DFT results

formula	space group	system	functional	computed energy gap [eV]
Sr4PbSe5 (strontium lead selenide)	I4/m, No. 87	(100) facet, t_film = 9.8 Å	HISS+SOC	2.23
V-W compound V8W	I4/mmm, No. 139	(101) facet, t_film = 11.3 Å	r2SCAN+SOC	0.00
Ga5Sb3Se3	Pmm2	-	LDA	0.00
UTcC2 (uranium technetium carbide)	Pnma, No. 62	-	r²SCAN	0.00